Computed values

crystal & space group & case & theory & result & observed \\
\hline
Ba2LuPuO6 & C2/m & - & r2SCAN meta-GGA & density 8.25 g/cm³; energy above competing phases -75 meV/atom; cohesive energy 6.25 eV/atom & - \\
Ba$_2$CoRuO$_6$ & P6$_3$mc & - & r2SCANh & net moment 0.0 μB per atom & - \\
NaCaRh4As4 & P4/mmm & - & r2SCAN meta-GGA & volume 19 Å³ per atom & - \\
BOF & Pmn2$_1$ & orbitals: B F O & r2SCAN+D4 & share of O p at the top of a free layer's filled states 7 %; share of B s at the bottom of a free layer's empty states 10 %; share of B p at the bottom of a free layer's empty states 57 %; share of F s at the bottom of a free layer's empty states 1 %; share of F p at the bottom of a free layer's empty states 4 %; share of O s at the bottom of a free layer's empty states 16 % & - \\
Mn$_4$AsCl$_5$ & P2/m & - & r2SCAN+U+rVV10 & volume 28 Å³ per atom & - \\
Tl3PS4 & Cmc21 & - & HSE06 hybrid DFT & calculated band gap 2.5 eV & Tl3PS4 (Pnma): band gap 2.2 eV (from P K emission and absorption edges, error 0.3 eV, X-ray emission and absorption) \\
CuOsF$_6$ & P$\bar{1}$ & - & HSE06 hybrid DFT & net moment 0.0 μB per atom & - \\
PbGeTeO$_6$ & P312 & - & r2SCAN meta-GGA & bulk modulus 116 GPa & - \\